{"formula": "RbLiCdSeS", "sg": "C2221", "xc": "rMS-RPBEl", "energy of mixing ΔE_mix (reference states: RbLiCdS2 and RbLiCdSe2, both in space group I-4m2) [meV/atom]": 2.137}